Computed values

AuSbSSe [R3m] (at 2 GPa) was studied in GGA-PBEsol, where its hole mass (harmonic mean over directions) equals 0.439 m_e.
Hf1 O3 Zn1 [R32, rhombohedral] was studied in PBE+U, where its hole mass (harmonic mean over directions) equals 2.012 m_e.
hexagonal La2O3 [P-3m1, trigonal] (+2% uniaxial deformation along [1-100]) was studied in GGA-PBE (remark: doubtful), where its hole mass (harmonic mean over directions) equals 1.682 m_e.
Within PBE+D3(BJ), B1 Ga1 P2 [P3m1, trigonal] (under biaxial strain of +1.6% in the (0001) plane, other dimensions fixed) is found to have a hole mass (harmonic mean over directions) of 0.319 m_e, an energy relative to the unstrained cell of 5.893 meV/atom and a mean in-plane stress, positive in tension of 3.797 GPa.
Within r2SCAN+D3(BJ), SiS2-type BeCl2 (+3.6% (001) biaxial strain) is found to have a hole mass (harmonic mean over directions) of 3.302 m_e, an energy relative to the unstrained cell of 3.045 meV/atom and a mean in-plane stress, positive in tension of 0.533 GPa.
Cs5NaSe3 [P-62m] was studied in GGA-PBEsol, where its hole mass (harmonic mean over directions) equals 0.794 m_e.
Within r2SCAN meta-GGA, an atomically thin sheet of Bi1 Sb1 Se1 Te2 (remark: doubtful) is found to have a hole mass (harmonic mean over directions) of 0.278 m_e.
Within PBE+D3(BJ), Ca1 Cd2 Cl8 Mg1 [P2/m, monoclinic] ([010], [100] shear strain component = +2.25%) (remark: doubtful) is found to have a hole mass (harmonic mean over directions) of 1.642 m_e.